At the DFT (PBE) level, Ca2RuTaO6 (I4/m) shows a volume of 12 Å³ per atom.
According to DFT (r2SCAN), HfNbSiGeO8 (Cm) has a density of states within about 0.4 eV of the Fermi level of 0.225 states/eV per atom.
At the PBE+D3(BJ) level, TiPtS4 (P2/m) (with the lattice vectors of HfPtS4) shows a calculated smallest direct gap of 0.500 eV.
According to DFT (PBEsol), Ga5AlSb6 (P3m1) ((11-20) in-plane biaxial strain of -0.75%) has an energy relative to the unstrained cell of 1.151 meV/atom and a mean in-plane stress, positive in tension of -0.815 GPa.
According to LDA (VWN), hcp copper (P63/mmc) ((0001) in-plane biaxial strain of +1.6%) has a density of states within about 0.2 eV of the Fermi level of 0.321 states/eV per atom and a mean Fermi velocity of 9.994 10⁵ m/s.
At the DFT (PBEsol) level, Cs3RbClI3 (R-3m) ((10-10) in-plane biaxial strain of +1%) shows an energy relative to the unstrained cell of 0.639 meV/atom and a mean in-plane stress, positive in tension of 0.245 GPa.
According to MACE-MPA-0 (machine-learned potential), Mg4SnSiO8 (P2/m) has a bulk modulus of 144 GPa.
At the DFT (LDA) level, MnCo2 (P-3m1) (at 7.5 GPa) shows a volume of 10 Å³ per atom.
At the DFT (PBEsol) level, Rh2NiAgAl12 (I4/mmm) (at 4 GPa) shows a lattice constant a of 3.951 Å, a lattice constant c of 29.72 Å, a density of 4.982 g/cm³, a mean distance to the nearest neighbour of 2.644 Å, a shortest distance from Ag to its first shell of neighbours of 2.638 Å and a longest distance from Ag to its first shell of neighbours of 2.794 Å.
According to MACE-MPA-0 (machine-learned potential), MnNiSe2 (R-3m) has a volume of 18 Å³ per atom.
At the DFT (PBE) level, cubic perovskite calcium metastannate shows a mean electron effective mass of 0.20 electron masses.
At the PBE+U level, NaPdMnF6 (P42nm) shows a formation energy of -2.4 eV per atom.
According to DFT (PBEsol), Bi2AlFeO6 (R3) (remark: not the ground state; doubtful) has a hole mass (harmonic mean over directions) of 4.553 m_e.
At the DFT (LDA) level, TiTaN2 (P-6m2) (4 GPa) shows a density of states within about 0.2 eV of the Fermi level of 0.422 states/eV per atom and a mean Fermi velocity of 3.987 10⁵ m/s.
At the DFT (PBE) level, In2AlN3 (Cmc21) ((001) in-plane biaxial strain of +2%) shows an energy relative to the unstrained cell of 9.271 meV/atom and a mean in-plane stress, positive in tension of 5.376 GPa.
According to GFN1-xTB (tight binding), MoSeS (P-3m1) (+3.6% biaxial strain in the (0001) plane) (remark: doubtful: it relaxed to a cell whose proportions differ from the given one's by over 8%) has a volume of 20 Å³ per atom.
According to DFT (PBE), Hg2CrO4 (I4/mmm) has a lattice constant a of 3.566 Å, a lattice constant c of 14.41 Å, a density of 9.373 g/cm³ and a mean distance to the nearest neighbour of 2.076 Å.
At the DFT (PBEsol) level, L12 Ni3Pt (Pm-3m) shows a volume of 12 Å³ per atom.
According to DFT (PBEsol), SiPb (I-4m2) has a formation energy of 0.5 eV per atom.
At the DFT (PBEsol) level, Ru7Ir3 (P3m1) (shear strain of +3.38% between the [11-20] and [1-100] directions) shows a density of states within about 0.2 eV of the Fermi level of 0.807 states/eV per atom, an energy relative to the unstrained cell of 11.07 meV/atom and a shear stress of 7.600 GPa.
According to DFT (PBEsol), AlB2-type yttrium diboride (uniaxial [1-100] strain of +1.5%) has a mean transverse strain of -0.219 %.
At the DFT (PBE) level, low quartz (silicon(IV) oxide) ((0001) in-plane biaxial strain of +0.5%) (remark: doubtful: the differences between the cells may be largely numerical noise or rounding) shows a hole mass (harmonic mean over directions) of 3.284 m_e.
At the DFT (PBE) level, LiNbO2S (Cc) (remark: doubtful) shows a mean electron effective mass of 1.09 electron masses.
At the DFT (r2SCAN) level, ZrSnS4 (P-3m1) (remark: doubtful: it includes the strain energy of another functional's geometry) shows a formation energy of -1.2 eV per atom.